Calculated properties

formula; symmetry; system; functional; result
LaMnCoP2; I-4m2; -; r²SCAN; "D(E) averaged from about 0.2 eV below to about 0.2 eV above E_F 0.693 states/eV per atom; G_H 78.65 GPa; Hill Young's modulus E_H 196.0 GPa; single-crystal elastic constant C11 288.0 GPa; single-crystal elastic constant C12 74.79 GPa; single-crystal elastic constant C13 89.76 GPa"
SrPdH2; R-3m; fixed BaPdH2 cell; PET-OMat-S (machine-learned potential); minimum optical phonon frequency ω_min at the Γ point (imaginary modes negative) 74.27 cm-1